First-principles data

When titanium at the zinc position (Ti_Zn) in ZnInGaO4 [R3m, rhombohedral] (ordered model, q = +2, n_def = 1×10²⁰ cm⁻³, T = 300 K, BTE-RTA without phonon-carrier scattering) is calculated with HSE06 (partly with r²SCAN force constants) + T-matrix and Boltzmann transport (remark: the same calculation in r2SCAN missed its lab check on dopants that give free carriers; the defect's scattering is probably a little low; the real, disordered material conducts heat much less well), the phonon mean free path at 50% cumulative thermal conductivity is 190 nm.